ScAuV₂O₇ (space group C2, monoclinic)
functional: DFT-PBEsol
energy of formation: -2.3 eV per atom

L12 TiPd₃ (space group Pm3̄m, cubic), +1.2% (111) biaxial strain
functional: DFT-PBEsol
remark: without LO-TO splitting
top optical phonon: 216 cm⁻¹

In3BP2Sb2 (space group Cm)
functional: PET-MAD-S 1.6+D3(BJ) (machine-learned potential)
remark: without LO-TO splitting
top optical phonon: 558 cm⁻¹

wolframite InTaO4 (space group P2/c), +2% biaxial strain in the (010) plane
functional: DFT-PBEsol
mean electron mass: 1.02 electron masses